Computed values

[r²SCAN] amorphous InGaZnO4 of low density (4.75 g/cm³), Ga atom (bonded to 4 O; 3.65 Å from the defect) at an O vacancy (charge +2; the missing O was bonded to 1 In and 2 Ga; nearest metals In at 2.0 Å, Ga at 2.7 Å, Ga at 3.0 Å, Ga at 3.2 Å and Ga at 3.7 Å) (remark: such values missed their lab check; a learned potential made the glass; includes a lasting rearrangement of the glass): nuclear quadrupole coupling constant C_Q of ⁷¹Ga = -17.5 MHz, quadrupolar asymmetry parameter η_Q = 0.52